Calculated properties

r2SCAN+rVV10 run on adsorbed Fe cluster of size n = 5 on W(110), lowest in energy among the flat-lying isomers finished: minimum intra-cluster Fe-Fe bond length = 2.47 angstrom, shortest adsorbate–W(surface) distance = 2.42 angstrom, Bader charge transfer from the cluster to the support (positive when the cluster loses electrons) = -0.08 e, sum of the Hirshfeld spin moments of the cluster atoms = 15.0 Bohr magnetons, E_adh, frozen free-cluster reference (positive = bound) = 15.80 eV
r2SCAN+rVV10 run on Fe_6/m-HfO2(-111) (clean surface), lowest-energy 3D or upright configuration finished: minimum intra-cluster Fe-Fe bond length = 2.30 angstrom, shortest adsorbate–O(surface) distance = 1.91 angstrom, Bader charge transfer from the cluster to the support (positive when the cluster loses electrons) = 0.82 e, sum of the Hirshfeld spin moments of the cluster atoms = 18.3 Bohr magnetons, E_adh, frozen free-cluster reference (positive = bound) = 7.38 eV
r2SCAN+rVV10 run on Fe_4 on graphene, lowest-energy 3D or upright configuration finished: minimum intra-cluster Fe-Fe bond length = 2.30 angstrom, shortest adsorbate–C(surface) distance = 2.31 angstrom, Bader charge transfer from the cluster to the support (positive when the cluster loses electrons) = 1.30 e, sum of the Hirshfeld spin moments of the cluster atoms = 11.2 Bohr magnetons, E_adh, frozen free-cluster reference (positive = bound) = 1.16 eV
r2SCAN+rVV10 run on adsorbed Fe cluster of size n = 4 on Ru(0001), lowest-energy 3D or upright configuration (remark: the program warned about an electronic state) finished: minimum intra-cluster Fe-Fe bond length = 2.34 angstrom, shortest adsorbate–Ru(surface) distance = 2.47 angstrom, Bader charge transfer from the cluster to the support (positive when the cluster loses electrons) = 0.95 e, sum of the Hirshfeld spin moments of the cluster atoms = 13.0 Bohr magnetons, E_adh, frozen free-cluster reference (positive = bound) = 9.25 eV